First-principles data

rock-salt strontium monosulfide(110) slab, 8.5 Å slab by r²SCAN -> surface formation energy 0.9 J/m^2
NbO<sub>5</sub>Ta(010) slab (space group No. 11), 9.6 Å slab by GGA-PBE -> surface formation energy 0.7 J/m^2
orthorhombic tungsten diphosphide(010) slab, 16.7 Å slab by r²SCAN (remark: doubtful: it includes the strain energy of another functional's geometry) -> surface formation energy 1.5 J/m^2
diaspore (AlHO<sub>2</sub>), (010) slab, 4.3 Å slab by GGA-PBEsol -> surface formation energy 1.8 J/m^2; vs measured: AlHO2 (boehmite, Cmcm): mean surface energy = 0.5 J/m² (surface enthalpy)
Mg2Si (space group Fm-3m), (110) surface, 11.2 Å film by BLYP (remark: doubtful: it includes the strain energy of another functional's geometry) -> surface formation energy 0.6 J/m^2
CoMoTi(010) slab (space group No. 46), 11.7 Å slab by LDA (remark: doubtful: it includes the strain energy of another functional's geometry) -> surface formation energy 3.0 J/m^2
AlN<sub>3</sub>ScY(11-20) slab (space group No. 156), 9.5 Å slab by r²SCAN (remark: doubtful: it includes the strain energy of another functional's geometry) -> surface formation energy 2.0 J/m^2
SeSn<sub>2</sub>Te(11-20) slab (space group No. 166), 4.3 Å slab by r²SCAN -> surface formation energy 0.2 J/m^2
tantalum disilicide (TaSi<sub>2</sub>) (space group No. 139), (001) slab, 8.2 Å slab by GGA-PBEsol -> surface formation energy 2.2 J/m^2
PdSSe(100) slab (space group No. 29), 11.4 Å slab by GGA-PBE (remark: doubtful: it includes the strain energy of another functional's geometry) -> surface formation energy 0.6 J/m^2
platinum digermanide (PtGe<sub>2</sub>) (space group No. 58), (100) slab, 11.6 Å slab by GGA-PBEsol -> surface formation energy 1.7 J/m^2
NaCl-type yttrium monobismuthide(110) slab, 13.2 Å slab by vdW-DF-cx -> surface formation energy 1.2 J/m^2
TiTaRuCo (space group P4mm), (110) surface, 4.4 Å film by PET-OMat-S (machine-learned potential) -> surface formation energy 2.0 J/m^2
ZrHfO4 (space group P21/m), (010) surface, 3.4 Å film by GGA-PBEsol -> surface formation energy 1.1 J/m^2
C<sub>2</sub>SiTi(11-20) slab (space group No. 156), 9.7 Å slab by MACE-MPA-0+D3(BJ) (machine-learned potential) -> surface formation energy 2.4 J/m^2
FeCoNi2 (space group Pmmm), (110) surface, 6.0 Å film by PET-OMat-S (machine-learned potential) -> surface formation energy 2.1 J/m^2
FeB-type titanium monosilicide(100) slab, 9.7 Å slab by GGA-PBEsol -> surface formation energy 2.6 J/m^2
hcp metallic silver(0001) slab (space group No. 194), 7.2 Å slab by GGA-PBEsol (remark: doubtful: it includes the strain energy of another functional's geometry) -> surface formation energy 1.0 J/m^2; vs measured: Ag (Fm-3m): mean surface energy = 1.14 J/m² (crystal-vapor)
Al<sub>6</sub>Ni(11-20) slab (space group No. 166), 7.0 Å slab by LDA (remark: doubtful: it includes the strain energy of another functional's geometry) -> surface formation energy 1.3 J/m^2
B20 AlPt(001) slab (space group No. 198), 4.9 Å slab by r²SCAN (remark: doubtful: it includes the strain energy of another functional's geometry) -> surface formation energy 1.5 J/m^2
BiSb (space group P21/m), (010) surface, 6.7 Å film by PET-MAD-S 1.6 (machine-learned potential) -> surface formation energy 0.5 J/m^2
HfSiO4 (space group F-43m), (110) surface, 5.8 Å film by GGA-PBEsol -> surface formation energy 1.5 J/m^2
AlH<sub>6</sub>La(11-20) slab (space group No. 166), 12.9 Å slab by GGA-PBEsol -> surface formation energy 0.6 J/m^2
m-zirconium(IV) oxide(010) slab, 5.2 Å slab by GGA-PBEsol (remark: doubtful: the cell's symmetry or starting geometry may have kept it from a lower structure) -> surface formation energy 2.4 J/m^2; vs measured: ZrO2 (monoclinic, P21/c): mean surface energy = 1.9 J/m² (surface enthalpy, derived from calorimetric data)